When Bi2InTe4Cl (C2/m) is calculated with PET-MAD-S 1.6 (machine-learned potential), the ΔHf is -0.44 eV per atom.
We ran PET-OMat-S+D3(BJ) (machine-learned potential) on Sc4SeS3Cl4 (Fmm2) and found that its bulk modulus is 31 GPa.